DFT results

At the HSEsol level, SnCdPbTe3 [P3m1, trigonal] (biaxial ε∥ = +1.2%, (0001) plane) shows a calculated smallest direct gap of 0.850 eV.

At the LDA level, C6H6INO [P21, monoclinic] (under 1 GPa) (remark: doubtful) shows an average electron effective mass of 4.88 m_e.

At the r²SCAN+D3(BJ)-ATM level, C8H6N2O2S4 [P-1, triclinic] shows an average electron effective mass of 1.02 m_e.

At the B1WC level, FeAsP [P2/m, monoclinic] (in the unit cell of RuAsP) shows a calculated energy band gap of 1.28 eV.